We ran GGA-PBEsol on tetragonal FeBiO4 (I41md) and found that its total magnetic moment per atom is 0.51 μB per atom.
When Y3TiO6 (R3) is calculated with r²SCAN+D3(BJ)-ATM, the maximum spin magnetic moment on a single atom is 0.723 μ_B.
When tetragonal MnCoAl (I4mm) (on the lattice of MnCoGa) is calculated with GGA-PBEsol, the m_L (most magnetic element) is 0.018 μ_B.
We ran GGA-PBEsol on monoclinic IrPt2PdSi4 (Pm) (-1.6% uniaxial strain along [001]) and found that its D(E) averaged from about 0.2 eV below to about 0.2 eV above E_F is 0.233 states/eV per atom, its energy difference ΔE with respect to the unstrained lattice is 2.520 meV per atom and its uniaxial stress σ (positive in tension) is -3.393 GPa.
We ran rev-vdW-DF2 on orthorhombic TiRuAl (Amm2) (+3% uniaxial strain along [001]) and found that its V/N is 15.6 Å^3/atom.
When monoclinic Ru3Ni2Al5 (P2/m) is calculated with PET-OMat-S (machine-learned potential), the lowest zone-center optical phonon frequency (negative if imaginary) is 140.5 1/cm.
When tetragonal InBi (indium monobismuthide) (P4/nmm) (+2.4% biaxial strain in the (110) plane) is calculated with mBEEF (remark: doubtful), the energy difference ΔE with respect to the unstrained lattice is 4.519 meV per atom.
We ran PET-OMat-S (machine-learned potential) on tetragonal MnPd2Ag (P4/mmm) (at 16 GPa) and found that its V/N is 13.9 Å^3/atom.
When trigonal CsPdO6I (P312) is calculated with GGA-PBEsol (remark: without LO-TO splitting), the maximum zone-center phonon frequency (no LO-TO splitting) is 648 1/cm.
We ran GGA-PBEsol on tetragonal Sr2Pt4AgSb3 (P-4m2) (-3% uniaxial strain along [001]) and found that its V/N is 22.2 Å^3/atom.
When InC4Se2F2 (P-1) is calculated with rMS-RPBEl (remark: doubtful: it includes the strain energy of another functional's geometry), the formation energy from the elements is -0.18 eV per atom.
When trigonal TlMgBiI6 (P312) is calculated with TASK, the electron effective mass is 0.71 m₀.
We ran GGA-PBEsol on monoclinic Ge3Sn3S4Se2 (C2/m) and found that its average nearest-neighbor distance at the 6-coordinate Ge site is 2.738 Å.
We ran PET-MAD-S 1.6 (machine-learned potential) on Al2B2P3Sb (R3m) (remark: without LO-TO splitting) and found that its maximum zone-center phonon frequency (no LO-TO splitting) is 748 1/cm.
We ran r2SCAN meta-GGA on rhombohedral MgBe4SSe4 (R3m) (+1% biaxial strain in the (10-10) plane) and found that its orientationally averaged effective hole mass (harmonic average) is 0.638 m₀, its energy difference ΔE with respect to the unstrained lattice is 1.749 meV per atom and its average in-plane normal stress (+ tensile, − compressive) is 1.577 GPa.
When trigonal TaSn3Se8 (P-3m1) is calculated with HSE06+D3(BJ), the calculated energy band gap is 0.00 eV.
When cubic TaNbWMo (F-43m) is calculated with MS2, the formation energy from the elements is -0.10 eV per atom.
We ran GGA-PBEsol on cubic Ba2IrZnO6 (Fm-3m) and found that its D(E) averaged from about 0.2 eV below to about 0.2 eV above E_F is 0.393 states/eV per atom, its near-E_F spin polarization is 35.98 % and its maximum spin magnetic moment on a single atom is 1.286 μ_B.
We ran GGA-PBEsol on tetragonal BaFe2SnO6 (P4/mmm) and found that its formation energy from the elements is -1.61 eV per atom.
We ran AM05 on trigonal AuPd2CuSn2 (P3m1) and found that its D(E) averaged from about 0.2 eV below to about 0.2 eV above E_F is 0.312 states/eV per atom.
We ran r2SCAN meta-GGA on orthorhombic ZrIrCo (Imma) (-1% biaxial strain in the (010) plane) and found that its D(E) averaged from about 0.2 eV below to about 0.2 eV above E_F is 1.083 states/eV per atom, its energy difference ΔE with respect to the unstrained lattice is 4.380 meV per atom and its average in-plane normal stress (+ tensile, − compressive) is -4.590 GPa.
We ran optPBE-vdW on InGa2Al2P5 (C2221) (remark: doubtful: it includes the strain energy of another functional's geometry) and found that its formation energy from the elements is -0.49 eV per atom.
When triclinic C2H7N3S2 (P-1) (at 2 GPa) is calculated with rVV10 (remark: doubtful: the cell isn't fully relaxed), the electron effective mass is 1.69 m₀.
When AlB2-type zirconium boride (-3% uniaxial strain along [1-100], other dimensions held) is calculated with HSE06 hybrid DFT, the calculated energy band gap is 0.00 eV.
We ran r2SCAN meta-GGA on rhombohedral ScFe6Ge4 (R-3m) (spins 120° order) and found that its D(E) averaged from about 0.4 eV below to about 0.4 eV above E_F is 0.829 states/eV per atom and its maximum spin magnetic moment on a single atom is 2.418 μ_B.
When rhombohedral Na2MnTeO6 (R3) (spins alternating (0001) planes) is calculated with TM (remark: doubtful: it includes the strain energy of another functional's geometry), the E − E_FM (FM-initialized reference) is 2.60 meV per Mn atom.
We ran DFT-LDA on RbTlLi2Cd2Te4 (C222) and found that its electron effective mass is 0.34 m₀.
We ran r²SCAN0 on trigonal Ba3CaPb2O8 (P-3m1) and found that its calculated energy band gap is 4.41 eV.
We ran GGA-PBEsol on tetragonal CaAg6Ga2 (P4/mmm) (remark: without LO-TO splitting) and found that its maximum zone-center phonon frequency (no LO-TO splitting) is 234 1/cm.
When rhombohedral Cs3MoO3Br3 (R3) is calculated with TM, the calculated energy band gap is 2.92 eV.
When orthorhombic SrMg5Ga2 (Immm) is calculated with TM (remark: doubtful: it includes the strain energy of another functional's geometry), the formation energy from the elements is -0.20 eV per atom.
When tetragonal La2CoNiC (P4/mmm) is calculated with HSE06 hybrid DFT, the D(E) averaged from about 0.2 eV below to about 0.2 eV above E_F is 0.417 states/eV per atom, the polycrystalline shear modulus in the Voigt-Reuss-Hill approximation is 34.59 GPa, the E_Hill is 92.96 GPa, the elastic tensor component C11 is 183.1 GPa, the elastic tensor component C12 is 59.89 GPa and the elastic tensor component C13 is 23.71 GPa.